Simulation summary

| compound | symmetry | functional | result |
|---|---|---|---|
| Ag₂Ga₂SeTe₃ | C2, #5 | AM05 | formation energy -0.25 eV/atom |
| CsAlTe₂ | C2/c, #15 | HSE06 hybrid DFT | lattice constant a 8.453 Å; lattice constant b 13.45 Å; lattice constant c 6.574 Å; density 4.021 g/cm³; mean distance to the nearest neighbour 2.978 Å; β of the conventional cell 113.5 ° |